Simulation summary

According to DFT-r2SCAN, KMnAs in P4/nmm has a net moment of 0.00 μB/atom.